DFT results

When ZnSe0.1875Te0.8125/CdS0.8125Se0.1875 on InP(001) is calculated with HSE06 with spin–orbit coupling, the CBO (second layer − the first layer) is -1.212 eV, the VBO (first layer − the second layer) is 1.229 eV, the theoretical bandgap of the first layer is 1.887 eV and the theoretical bandgap of the second layer is 1.905 eV.